We ran rVV10 on BiSbSTeSe (space group #8) ((100) in-plane biaxial strain of +2%) (remark: without LO-TO splitting) and found that its top optical phonon is 205 cm⁻¹.